At the hybrid DFT (HSE06) level, Cd$_{3}$GeO$_{5}$ in P2$_{1}$ (carriers: electrons) shows a min[E$_{CB2}$(k) − E$_{CB1}$(k)] for k near the CBM (HSE06, up to 5 eV) of 3.72 eV.
At the hybrid DFT (HSE06) level, TeO$_{3}$ in Cmcm (carriers: electrons) shows a min[E$_{CB2}$(k) − E$_{CB1}$(k)] for k near the CBM (HSE06, up to 5 eV) of 2.16 eV.